Simulation summary

## HfV2O7 in Pa-3
r2SCAN results
hole self-trapping energy: 0.54 eV
depth of the self-trapped hole's level: 1.34 eV

## HgZn3S4 in Pmn21
r2SCAN results
remark: no self-trapped carrier was found
hole self-trapping energy: 0.00 eV

## CdZnNH2F3 in Cmc2_1
r2SCAN results
hole self-trapping energy: 0.93 eV
depth of the self-trapped hole's level: 2.21 eV

## Sn(AsO4)(OH)·H2O in P-1
r2SCAN+rVV10 results
hole self-trapping energy: 1.29 eV
depth of the self-trapped hole's level: 2.91 eV
depth of the level of a hole self-trapped on O: 2.91 eV

## SeO2 in P2_12_12_1
r2SCAN+rVV10 results
hole self-trapping energy: 0.42 eV
depth of the self-trapped hole's level: 1.60 eV

## LiKS4 in C2/c
r2SCAN results
hole self-trapping energy: 0.36 eV
depth of the self-trapped hole's level: 1.09 eV

## ZnB2O4 in I-4
r2SCAN results
hole self-trapping energy: 0.75 eV
depth of the self-trapped hole's level: 2.28 eV

## Al3Ag2NaF12 in Cmcm
r2SCAN results
hole self-trapping energy: 1.51 eV
depth of the self-trapped hole's level: 3.29 eV

## Sr3B2O6 in R-3c
r2SCAN results
hole self-trapping energy: 0.75 eV
depth of the self-trapped hole's level: 2.13 eV

## TlDy15O23(O2) in P1
r2SCAN results
hole self-trapping energy: 1.15 eV
depth of the self-trapped hole's level: 2.51 eV

## CsOH in Cmc2_1
r2SCAN results
hole self-trapping energy: 1.12 eV
depth of the self-trapped hole's level: 3.12 eV

## SnGeSiO6 in P42nm
r2SCAN results
hole self-trapping energy: 0.27 eV
depth of the self-trapped hole's level: 1.35 eV